First-principles data

titanium trialuminide, slab cut parallel to the (111) plane, about 9 Å thick, with Rh for the outermost Al; v2-sregTM; N(E) within ~0.2 eV of EF: 0.754 states/eV per atom
orthorhombic Co2RhSc3Ge3 [Amm2], (010) facet, 5.5 Å film; r²SCAN+rVV10; N(E) within ~0.2 eV of EF: 0.618 states/eV per atom; spin polarization P close to the Fermi level: -21.87 %; highest spin moment of any atom: 1.720 Bohr magnetons
Cu3In [I4/mmm], (100) surface, 5.7 Å film; hybrid DFT (HSE06) (remark: doubtful); N(E) within ~0.2 eV of EF: 0.361 states/eV per atom
rhombohedral InAgPd2Sc4 [R-3m], (10-10) facet, 5.5 Å film; DFT-PBEsol; N(E) within ~0.2 eV of EF: 0.849 states/eV per atom
hexagonal Al5Mn [P6_322], (10-10) facet, 12.4 Å film; DFT-PBEsol (remark: doubtful); N(E) within ~0.2 eV of EF: 0.557 states/eV per atom
hexagonal AlCuNiZr [P-6m2], (11-20) facet, 10.3 Å film; hybrid DFT (HSE06); N(E) within ~0.2 eV of EF: 0.511 states/eV per atom
monoclinic Zr8N3O2 [C2/m], (110) facet, 5.5 Å film; DFT-PBEsol; N(E) within ~0.2 eV of EF: 0.884 states/eV per atom
ZnAl3, (110) film, about 8 Å thick ({100} on the underlying cubic axes), with Ga for the outermost Al; hybrid DFT (HSE06); N(E) within ~0.2 eV of EF: 0.385 states/eV per atom